reaction Ti(N(CH3)2)3(Cp)* → Ti(cyclo[CCHCHCHCH])(N(CH3)2)3* + H* on Si-terminated C54-TiSi2(111) precovered with 2.8 (Cp) per nm², lateral cell area: 1.82 nm² by RPBE//rev-vdW-DF2 -> saddle-point energy with respect to the gaseous reactant 3.58 eV
clean Al(111), ordered monolayer of the phosphonic acid C12H11O3P (R-PO(OH)2 → RPO3H* + ½ H2, R = biphenyl-4-yl) by r2SCAN+rVV10 on rev-vdW-DF2 geometries (remark: not checked against measurements; a thicker slab binds a little more weakly; a small difference, which magnifies errors; at one density or more, a proton has passed between the heads, so the equation gives their average form) -> energy change per molecule added on taking the packing density from 3.63 to 4.15 per nm² (negative if energy is released) -2.9 eV, energy change per molecule added on taking the packing density from 4.15 to 4.84 per nm² (negative if energy is released) -2.4 eV
polar orthorhombic (Pca21) HfO2 with Nd on 6.25% of the cation sites and compensating vacancies on 1.56% of the O sites, ε = 0% (biaxial), (001) film, Hf30Nd2O63 SQS supercell, uniform P reversal, oxygen moving across the cation planes via a Pbcm structure by DFT-LDA (remark: not checked against measurements) -> switching barrier E_b 154.6 meV per formula unit, reaction energy of polarization switching, E_final − E_initial, without dopant rearrangement 4.1 meV per formula unit, half of the polarisation reversal 2P_s along the c-axis 66.4 μC/cm2
amorphous In-Ga-Zn oxide (In:Ga:Zn = 2:1:2), O atom (of a hydroxyl; neighbours Zn at 2.03 Å (which has 4 O), In at 2.15 Å (6 O), In at 2.29 Å (6 O); H at 1.011 Å; 1.01 Å from the defect) at interstitial H (charge +1; as a hydroxyl; nearest metals In at 2.6 Å, Zn at 2.7 Å, In at 2.7 Å, Ga at 2.7 Å and In at 3.0 Å) by LAK with a full core hole on r2SCAN geometries (remark: such values missed their lab check; a learned potential made the glass) -> O K-edge absorption onset shift relative to the same atom without the defect 2.09 eV, O K-edge absorption centroid shift relative to the same atom without the defect 1.08 eV
fluorinated monoclinic ZrO2(-111), with 18.0 F per nm², reaction Zr* + 4 F* + 4 SiH4(g) → Zr vacancy + ZrH4(g) + 4 SiH3F(g) at a top Zr atom (originally bonded to 6 F; already out on the surface, 6.4 Å from its lattice site), in a rebuilt form of the surface, 1.33 nm² cell by RPBE//r2SCAN+rVV10 (remark: r2SCAN+rVV10 missed its lab check on which materials etch; the surface has many rebuilt forms, and lower ones may exist; the surface is metastable, as it has a lower form) -> energy of the overall reaction per atom removed 6.13 eV
monoclinic (P21/c) ZrO2 with La on 3.12% of the cation sites and H on 1.56% of the anion sites, stress-free, one quasi-random Zr31LaO63H cell by r2SCAN+rVV10 (remark: not checked against measurements) -> B_VRH 162 GPa, Hill shear modulus, G_H 89 GPa
SnS-type SiTe monolayer, displacement rotated to the zigzag direction, cell fixed to the polar phase by r2SCAN+rVV10 (remark: not checked against measurements; the gap closes away from the polar form, so it's sensitive to the k-mesh; the gap closes, so it's sensitive to the k-mesh) -> total energy minus that of the polar form 105.81 meV per 4-atom cell
reaction Sc(cyclo[CCHCHCHCH])(Me-amd)(Cp)* → Sc(Me-amd)(Cp)* + cyclo[CCHCHCHCH]* on Sc/Si-terminated ScSi(010) (axes c < a < b), Me-amd: N,N'-dimethylacetamidinate by RPBE//rev-vdW-DF2 (remark: this method puts whole depositions too far uphill; an adsorbate's ring lies on the surface, and has nearly left its metal) -> reaction energy relative to isolated adsorbed species, without coadsorbate interactions -0.36 eV
amorphous In-Ga-Zn oxide (In:Ga:Zn = 2:3:1), O atom (bonded to 1 In, 2 Ga and 1 Zn; 3.44 Å from the defect) at interstitial H (charge -1; as H on metal; nearest metals Zn at 1.6 Å, Ga at 1.7 Å, Ga at 3.2 Å, Ga at 3.5 Å and Zn at 3.6 Å) by r²SCAN (remark: not checked against measurements; a learned potential made the glass; usually not the lowest form at this charge; without the cell's charged background, about 0.2 eV higher per unit of positive charge; with the core hole its sign may differ) -> ΔE_B(O 1s, initial state) with respect to the pristine-film O average 0.20 eV, initial-state contribution to the O 1s binding energy shift, referenced to the same atom with no defect present 0.19 eV
amorphous In-Zn oxide (In:Zn = 5:1), O atom (neighbours In at 2.09 Å (which has 5 O), In at 2.10 Å (6 O), In at 2.13 Å (5 O)), defect-free, quenched sample 6, 1 eV broadening, energy scale calibrated to ZnO's measured peak by LAK with a full core hole on r2SCAN geometries (remark: not checked against measurements; a learned potential made the glass) -> O K-edge XANES peak height (absolute cross section, peak 1 of 3) 1.01 Mb, O K-edge XAS peak cross-section (peak 2 of 3) 0.64 Mb, photoabsorption cross-section σ at the 3rd of 3 O K-edge peaks 0.65 Mb
clean m-ZrO2(-111), S atom (in CH3S; bonded to C, and to 2 Zr of the surface; accepting an H bond from O) of reacted MeSH (split into CH3S (on Zr) and H (on O)), at a coverage of 0.75/nm² by PBEsol ΔSCF on r2SCAN+rVV10 geometries (remark: not checked against measurements; other products may be lower) -> core-level S 2p3/2 binding-energy shift (relative to S bonded to H and C in gaseous MeSH) -2.69 eV
fluorinated wurtzite ZnO(10-10), with 11.9 F per nm², surface Zn atom (bonded to 2 F and O, and to Cl of the adsorbate; 1.2 Å below the adsorbate-free surface's top heavy atom) beside reacted ZrCl4 (split into Cl3F2Zr (with F2 from the slab, on O and Zn) and Cl (on Zn)), coverage 0.75 per nm² by PBEsol ΔSCF on r2SCAN+rVV10 geometries (remark: its lab check passed, but had no case like this; the surface is metastable, as it has a lower form; its calibration, in a metal, may not carry over; other products may be lower) -> Zn 2p3/2 binding energy (referenced to the vacuum level of the adsorbate-free surface, calibrated to one measured line) 1028.39 eV
cubic yttrium oxide, nearest-neighbor F_O–Si_Y pair, charge -1, C1 symmetry, local vibrational mode: the highest of 2, mainly a stretch of O-Si by HSE06 at r2SCAN's lattice (remark: its lab check passed, but had no case like this) -> vibrational frequency in the harmonic approximation 763 cm^-1
the transition state of the gas-phase protolysis TaH3Cp2 + HI → TaH2Cp2I + H2, singlet path by ωB97X-D3(BJ) -> distance between the Ta and H atoms of the bond being broken 2.63 Å, MBO(Ta–H) for the breaking bond 0.14, distance between the H and I atoms of the bond being broken 2.69 Å, MBO(H–I) for the breaking bond 0.00, forming Ta–I bond length 3.59 Å, Mayer bond order (MBO) of the Ta–I bond being formed 0.45
AcBbA BcCaB configuration of double-layer In2S3 (α-In2Se3 structure type, inner cations tetrahedral, outer cations octahedral), biaxially strained by -4%, stacking written from the bottom layer up, anion sites capitalized by rev-vdW-DF2 (remark: not checked against measurements; a layer's own planes slip at some shifts, so it may keep its form only by symmetry) -> vdW gap d_vdW (atomic plane to atomic plane) 3.017 Å, electrostatic potential difference (vacuum above minus vacuum below) -5.3 mV, interlayer shear phonon frequency with the layers treated as rigid 13.1 cm^-1, rigid-layer breathing mode frequency 24.8 cm^-1, mean on-site electrostatic potential of the top layer with respect to that of the bottom layer -5.6 mV
α-alumina (space group R-3c), nearest-neighbor Mg_Al–N_O pair, charge +1, C1 symmetry, local vibrational mode: the only one, mainly a stretch of O-N by HSE06 at r2SCAN's lattice (remark: its lab check passed, but had no case like this; may lie within the host's longitudinal optical band) -> vibrational frequency in the harmonic approximation 985 cm^-1